Computed values

Calculations on the reaction Mg(dmae)* + Cl* + Hdmae(g) → Mg(dmae)2* + HCl(g) (dmae = 2-dimethylaminoethoxide) at a top Mg atom (originally bonded to 5 Cl) on MgCl$_{2}$(10$\bar{1}$4) (1.56 nm² cell) with ωB97M-V//r2SCAN+rVV10 (remark: not checked against measurements) yield a reaction energy of the ligand's uptake of -0.48 eV.

Calculations on the reaction In(SCH3)* + CH3SH(g) → In(SCH3)2* + H* (on O) at a top In atom (originally bonded to 5 O) on bare bixbyite In2O3(111) (1.78 nm² cell) with rev-vdW-DF2//r2SCAN+rVV10 (remark: not checked against measurements; a state may be metastable) yield a reaction energy of the ligand's uptake of -0.79 eV.